DFT results

Q: What does DFT-r2SCAN give for TiCuGaGe in P4/nmm, No. 129?
A: The n(Ga 4p) per atom summed over filled states is 2.1, the EF-referenced center of mass of the occupied Ga 4p partial DOS is -3.67 eV, the n(Ge 4s) per atom summed over filled states is 1.4, the EF-referenced center of mass of the occupied Ge 4s partial DOS is -8.96 eV, the n(Ge 4p) per atom summed over filled states is 3.1 and the EF-referenced center of mass of the occupied Ge 4p partial DOS is -3.47 eV.

Q: What does DFT-r2SCAN give for LiHgZn2F8 in Cmmm, No. 65?
A: The n(Hg 5d) per atom summed over filled states is 9.6, the VBM-referenced center of mass of the occupied Hg 5d partial DOS is -4.94 eV, the n(Zn 3d) per atom summed over filled states is 9.9, the VBM-referenced center of mass of the occupied Zn 3d partial DOS is -3.13 eV, the n(F 2p) per atom summed over filled states is 5.7 and the VBM-referenced center of mass of the occupied F 2p partial DOS is -2.67 eV.

Q: What does r2SCAN+U give for orthorhombic CuGeO3 in Pmma?
A: The n(O 2p) per atom summed over filled states is 5.1 and the VBM-referenced center of mass of the occupied O 2p partial DOS is -3.14 eV.

Q: What does DFT-r2SCAN give for BaMn2As2 in I4/mmm, No. 139?
A: The n(Ba 5p) per atom summed over filled states is 6.0, the VBM-referenced center of mass of the occupied Ba 5p partial DOS is -13.95 eV, the n(Mn 3d) per atom summed over filled states is 5.5, the VBM-referenced center of mass of the occupied Mn 3d partial DOS is -3.08 eV, the n(As 4s) per atom summed over filled states is 1.7 and the VBM-referenced center of mass of the occupied As 4s partial DOS is -10.81 eV.